DFT results

formula & symmetry & case & functional & remark & result \\
\hline
B-Ta$_{2}$O$_{5}$ & - & Ar interstitial ($\mathrm{Ar_{i}}$), Δμ$_{i}$ = 0 for all elements, relative to the elemental phases & HSE06 & a lower state may be missing; the guest may have taken a host atom's site; not checked against measurements & formation energy (charge +3, Fermi level at VBM) 0.07 eV \\
ordered Mg$_{0.75}$Cd$_{0.25}$Te & No. 215 & P interstitial ($\mathrm{P_{i}}$), ordered alloy, under the most favorable growth conditions for the defect, Δμ_P = -0.01 eV relative to the elemental phase & r²SCAN+rVV10 with HSE06 band edges & a lower state may be missing; the guest may have taken a host atom's site; an unsure finite-size correction; not checked against measurements & formation energy (charge +3, Fermi level at VBM) 0.88 eV \\
MgZn7Se8 & F-43m & Rh on Zn's site, an ordered alloy, on the 4b site with 4 Se neighbours at a mean 2.47 Å, in the growth that favours it most, with chemical potentials relative to the elements of -0.02 eV for Rh and -0.85 eV for Zn & r²SCAN with HSE06 band edges & not checked against measurements & formation energy (charge +2, Fermi level at VBM) 0.88 eV; formation energy (charge +1, Fermi level at VBM) 1.03 eV; formation energy (charge 0, Fermi level at VBM) 1.58 eV; formation energy (charge -1, Fermi level at VBM) 3.64 eV; formation energy (charge -2, Fermi level at VBM) 6.88 eV; formation energy with the Fermi level at midgap 1.58 eV \\
ordered Ga$_{0.125}$Al$_{0.875}$N & No. 8 & Cr interstitial ($\mathrm{Cr_{i}}$), chemically ordered alloy, elemental reservoirs (Δμ$_{i}$ = 0 for all species) & HSE06 & a lower state may be missing; a hybrid suits this metal reservoir poorly; not checked against measurements & formation energy (charge -1, Fermi level at VBM) 12.45 eV; formation energy (charge -2, Fermi level at VBM) 17.67 eV \\
3R-InSe & - & C interstitial ($\mathrm{C_{i}}$), under the most favourable growth conditions for the dopant, Δμ_C = 0 eV relative to the elemental phase & r²SCAN+rVV10 with HSE06 band edges & a lower state may be missing; not checked against measurements & formation energy (charge -1, Fermi level at VBM) 5.22 eV; formation energy (charge -2, Fermi level at VBM) 6.78 eV \\
ordered ZnSe$_{0.25}$S$_{0.75}$ & No. 215 & Re incorporated on the Zn sublattice ($\mathrm{Re_{Zn}}$), ordered alloy phase, chemical potential of rhenium set to 0 eV and of zinc to 0 eV, measured from their elemental values & r²SCAN with HSE06 band edges & an unsure finite-size correction; not checked against measurements & formation energy (charge +3, Fermi level at VBM) 1.74 eV \\
Si2CN4 & Aea2 & interstitial Ni, with the pure elements as reservoirs & HSE06 & a lower state may be missing; a hybrid suits this metal reservoir poorly; not checked against measurements & formation energy (charge -2, Fermi level at VBM) 10.62 eV; formation energy (charge -3, Fermi level at VBM) 15.79 eV \\
cubic CdTe & - & Cr incorporated on the Cd sublattice ($\mathrm{Cr_{Cd}}$), at the chemical-potential limit giving the lowest formation energy, Δμ(Cr) = 0 eV, Δμ(Cd) = -0.23 eV (elemental references) & r²SCAN+rVV10 with HSE06 band edges & not checked against measurements & formation energy (charge +1, Fermi level at VBM) 0.55 eV; formation energy (charge 0, Fermi level at VBM) 0.94 eV; formation energy (charge -1, Fermi level at VBM) 2.20 eV; formation energy with the Fermi level at midgap 0.94 eV \\
rhombohedral BaTiO$_{3}$ & - & Mn incorporated on the Ti sublattice ($\mathrm{Mn_{Ti}}$), at the chemical-potential limit giving the lowest formation energy, Δμ(Mn) = -0.92 eV, Δμ(Ti) = -4.63 eV (elemental references) & r²SCAN with HSE06 band edges & not converged with the cell's size; not checked against measurements & formation energy (charge +3, Fermi level at VBM) -1.42 eV \\
ordered Mg$_{0.5}$Zn$_{0.5}$O & No. 26 & Cd incorporated on the Mg sublattice ($\mathrm{Cd_{Mg}}$), ordered alloy, at the chemical-potential limit that minimizes the defect formation energy, μ_Cd = -1.42 eV and μ_Mg = -4.85 eV referenced to the elements & r²SCAN with HSE06 band edges & the host itself is unstable; the chemical potentials are unsure; not checked against measurements & formation energy (charge +1, Fermi level at VBM) -0.14 eV; formation energy (charge 0, Fermi level at VBM) 0.14 eV; formation energy with the Fermi level at midgap 0.14 eV \\
stibnite Sb$_{2}$S$_{3}$ & No. 62 & As interstitial ($\mathrm{As_{i}}$), under the most favourable growth conditions for the dopant, Δμ_As = 0 eV relative to the elemental phase & r²SCAN+rVV10 with HSE06 band edges & a lower state may be missing; an unsure finite-size correction; not checked against measurements & formation energy (charge +5, Fermi level at VBM) -1.70 eV \\
inverse spinel Zn$_{2}$SnO$_{4}$ & No. 91 & Sr incorporated on the Zn sublattice ($\mathrm{Sr_{Zn}}$), 4c Wyckoff site, 4-fold coordinated by oxygen at 1.99 Å on average, optimal growth conditions for incorporation, strontium and zinc chemical potentials of -5.67 and -2.18 eV relative to the pure elements & r²SCAN with HSE06 band edges + a polaron self-interaction correction & not converged with the cell's size; not checked against measurements & formation energy (charge +1, Fermi level at VBM) 0.62 eV \\
ordered Hf$_{0.5}$Zr$_{0.5}$O$_{2}$ & No. 65 & Cr incorporated on the Zr sublattice ($\mathrm{Cr_{Zr}}$), Δμ$_{i}$ = 0 for all elements, relative to the elemental phases & HSE06 & a hybrid suits this metal reservoir poorly; not checked against measurements & formation energy (charge -2, Fermi level at VBM) 11.79 eV \\
galena (PbS) & No. 225 & Na interstitial ($\mathrm{Na_{i}}$), under the most favourable growth conditions for the dopant, Δμ_Na = -1.24 eV relative to the elemental phase & r²SCAN+rVV10 with HSE06 band edges + a hydrogenic model with r²SCAN's band mass & a lower state may be missing; not checked against measurements & formation energy (charge 0, Fermi level at VBM) 1.45 eV \\
zinc blende BAs & - & Re incorporated on the B sublattice ($\mathrm{Re_{B}}$), at the chemical-potential limit giving the lowest formation energy, Δμ(Re) = -0.89 eV, Δμ(B) = -0.24 eV (elemental references) & r²SCAN with HSE06 band edges & not checked against measurements & formation energy (charge +2, Fermi level at VBM) 5.34 eV; formation energy (charge +1, Fermi level at VBM) 4.74 eV; formation energy (charge 0, Fermi level at VBM) 4.71 eV; formation energy (charge -1, Fermi level at VBM) 6.57 eV; formation energy (charge -2, Fermi level at VBM) 8.73 eV; formation energy with the Fermi level at midgap 4.71 eV \\
Ga3AlP4 & P-43m & interstitial Pd, an ordered alloy, in the growth that favours it most, with chemical potentials relative to the elements of -0.74 eV for Pd & r²SCAN with HSE06 band edges & not converged with the cell's size; a lower state may be missing; not checked against measurements & formation energy (charge +1, Fermi level at VBM) 1.91 eV \\
GeAsSe & Pnna & interstitial P, with the pure elements as reservoirs & HSE06 & a lower state may be missing; the guest may have taken a host atom's site; not checked against measurements & formation energy (charge +3, Fermi level at VBM) 0.44 eV; formation energy (charge +1, Fermi level at VBM) 1.10 eV \\
ordered In$_{0.75}$Al$_{0.25}$As & No. 215 & Ar interstitial ($\mathrm{Ar_{i}}$), ordered alloy, under the most favorable growth conditions for the defect, Δμ_Ar = 0 eV relative to the elemental phase & r²SCAN+rVV10 with HSE06 band edges & a lower state may be missing; not checked against measurements & formation energy (charge +2, Fermi level at VBM) 2.90 eV; formation energy (charge +1, Fermi level at VBM) 3.50 eV; formation energy (charge 0, Fermi level at VBM) 3.28 eV; formation energy with the Fermi level at midgap 3.28 eV \\
GaAl3P4 & P-43m & Er on Ga's site, an ordered alloy, in the growth that favours it most, with chemical potentials relative to the elements of -2.61 eV for Er and 0 eV for Ga & r²SCAN with HSE06 band edges & the guest's 4f shell is frozen; not checked against measurements & formation energy (charge 0, Fermi level at VBM) 2.10 eV; formation energy with the Fermi level at midgap 2.10 eV \\
cubic CdS & No. 216 & Br incorporated on the S sublattice ($\mathrm{Br_{S}}$), at the chemical-potential limit giving the lowest formation energy, Δμ(Br) = -1.6 eV, Δμ(S) = -1.61 eV (elemental references) & r²SCAN with HSE06 band edges + a hydrogenic model with r²SCAN's band mass & not checked against measurements & formation energy (charge 0, Fermi level at VBM) 0.58 eV \\
α-AlF$_{3}$ & No. 167 & Nb incorporated on the Al sublattice ($\mathrm{Nb_{Al}}$), at the chemical-potential limit giving the lowest formation energy, Δμ(Nb) = -1.12 eV, Δμ(Al) = -4.14 eV (elemental references) & r²SCAN with HSE06 band edges & an unsure finite-size correction; not checked against measurements & formation energy (charge +2, Fermi level at VBM) -8.52 eV \\
ordered GeSe$_{0.25}$S$_{0.75}$ & No. 2 & Si incorporated on the S sublattice ($\mathrm{Si_{S}}$), chemically ordered alloy, 2i position with 3 germanium neighbours averaging 2.44 Å away, growth most favourable to incorporation there, silicon and sulfur chemical potentials of -1.06 and -0.6 eV with respect to their elemental values & r²SCAN+rVV10 with HSE06 band edges & not checked against measurements & formation energy (charge -2, Fermi level at VBM) 4.44 eV; formation energy with the Fermi level at midgap 2.83 eV \\
GaAlSb2 & P-4m2 & interstitial Pd, an ordered alloy, in the growth that favours it most, with chemical potentials relative to the elements of -1.36 eV for Pd & r²SCAN+rVV10 with HSE06 band edges & a lower state may be missing; not checked against measurements & formation energy (charge 0, Fermi level at VBM) 1.72 eV; formation energy with the Fermi level at midgap 1.72 eV \\
yttrium aluminum garnet (Y$_{3}$Al$_{5}$O$_{12}$) & - & Ba incorporated on the Al sublattice ($\mathrm{Ba_{Al}}$), 24d Wyckoff site, 4 O neighbors at an average of 1.77 Å, most favourable growth conditions, Δμ_Ba = -5.18 eV and Δμ_Al = -6.85 eV relative to the elemental phases & r²SCAN with HSE06 band edges & a lower state may be missing; not converged with the cell's size; an unsure finite-size correction; not checked against measurements & formation energy (charge +3, Fermi level at VBM) 3.37 eV \\